First-principles data

Crystal; Space group; System; Method; Remark; Result; lab value
SbS2; P-3m1; -; rev-vdW-DF2; -; volume 23 Å³/atom; -
Hg2MoO4; Pc, No. 7; -; hybrid DFT (HSE06); -; volume 17 Å³/atom; -
Ca3GeCl3; Pm-3m, No. 221; -; DFT-PBEsol; -; net moment 0.0 μB/atom; -
SrNbO3; Pnma, No. 62; -; DFT (r2SCAN); -; theoretical band gap 0.0 eV; -
Y2MnCo3; R-3m, No. 166; -; DFT (r2SCAN); -; "density 6.95 g/cm³; energy above competing phases 55 meV/atom; cohesive energy 4.37 eV/atom; states at Fermi level 0.78 per eV per atom"; -
Hf2B2C; P6_3/mmc, No. 194; (20-21) surface; DFT (r2SCAN); -; surface energy 3.2 J/m2; -
SbAsO4; P2_1/m, No. 11; -; r²SCAN+rVV10; -; "shear modulus 22 GPa; Young's modulus 55 GPa"; -
K2Se5; C2/m; gap: HSE06, wavelength: 589, thickness: 100; r²SCAN with independent particles and HSE06's gap, where absorption reaches 1 per μm; 0.32 eV above the gap; photon energy at which absorption reaches 1 per μm 1.38 eV; -
Be2SnGeP4; P-4m2; -; Slack's formula on r²SCAN's elastic constants; -; lattice thermal conductivity at 300 K by Slack's formula 21.3 W/(m K); -
VSe; P63/mmc; -; DFT (r2SCAN); -; net moment 0.0 μB/atom; -
NH4Ga3F9; P63mc; -; DFT-PBEsol; -; "density 3.62 g/cm³; energy above competing phases 68 meV/atom; states at Fermi level 0.05 per eV per atom"; -
Cu6MnTaS8; P-4m2, No. 115; -; Boltzmann equation in r²SCAN; without scattering by spins; "ratio of the best direction's lattice thermal conductivity to the worst's at 300 K by the Boltzmann equation in r2SCAN 1.05; lattice thermal conductivity in its worst direction at 300 K by the Boltzmann equation in r2SCAN 5.21 W/(m K); mean lattice thermal conductivity at 300 K by the Boltzmann equation in r2SCAN 5.30 W/(m K)"; -
ScB12; I-42m, No. 121; -; DFT (r2SCAN); -; "density 2.88 g/cm³; cohesive energy 6.25 eV/atom; states at Fermi level 0.087 per eV per atom"; ScB12 (phase not stated): density = 2.883 g/cm³ (experimental density)
Sr7Sn3O2; Cmmm, No. 65; (0 1 0) surface; DFT (r2SCAN); -; surface energy 0.4 J/m2; -
chalcopyrite ZnSnN2; -; temperature: 300; Boltzmann equation in the hybrid HSE06; -; "mean lattice thermal conductivity at 300 K by the Boltzmann equation in HSE06 47.33 W/(m K); lattice thermal conductivity in its worst direction at 300 K by the Boltzmann equation in HSE06 45.02 W/(m K); ratio of the best direction's lattice thermal conductivity to the worst's at 300 K by the Boltzmann equation in HSE06 1.15; mean width of the phonons, as a share of their frequency, at 300 K by the Boltzmann equation in HSE06 0.41 %; share of the lattice thermal conductivity that is tunnelling between modes at 300 K by the Boltzmann equation in HSE06 0.85 %"; -
MgAlSiP3; Cc, No. 9; (1 3 -3) surface; DFT (r2SCAN); -; surface energy 0.9 J/m2; -